r2SCAN+rVV10 gives NbMnS<sub>5</sub> (P2<sub>1</sub>/m) a mean Mn Bader volume of 9.2 Å^3, a mean Nb Bader volume of 11.7 Å^3 and a mean S Bader volume of 22.7 Å^3. r2SCAN predicts that RhNi<sub>3</sub>La<sub>2</sub>Si<sub>4</sub> (P-4m2) has a mean La Bader volume of 19.6 Å^3, a mean Ni Bader volume of 14.6 Å^3, a mean Rh Bader volume of 19.5 Å^3 and a mean Si Bader volume of 15.3 Å^3. r2SCAN+U gives RbCeSn2Br8 (P-1) a mean Rb Bader volume of 29.2 Å^3, a mean Ce Bader volume of 21.5 Å^3, a mean Sn Bader volume of 27.1 Å^3 and a mean Br Bader volume of 42.2 Å^3. r2SCAN gives Hf<sub>4</sub>FeS<sub>8</sub> (C2/m) a mean Fe Bader volume of 11.5 Å^3, a mean Hf Bader volume of 12.3 Å^3 and a mean S Bader volume of 25.4 Å^3.